[WC] In3AlO6 (space group R3) (remark: doubtful): hole mass (harmonic mean over directions) = 1.681 m_e
[PBE] cubic WO3, biaxial ε∥ = +0.5%, (001) plane (remark: doubtful): hole mass (harmonic mean over directions) = 1.782 m_e